Simulation summary

Formula	Symmetry	Case	Theory	Calculated band gap [eV]	experiment
trigonal lithium niobate	-	+2.25% shear strain between [1-100] and [0001]	HSE06@PBE	5.4	unstrained LiNbO3 (trigonal, R3c): band gap 4.0 eV
Co3Pd	P-6m2	-	r²SCAN	0.0	-
C	Fd-3m	+4.5% uniaxial strain along [001]	GW (G₀W₀@PBE)	4.8	unstrained C (diamond, Fd-3m): band gap 5.33 eV (298 K)
rhombohedral ordered ScTa₀.₅Nb₀.₅Se₃	R3	+3% biaxial strain in the (0001) plane, other dimensions held	GGA-PBE	0.0	-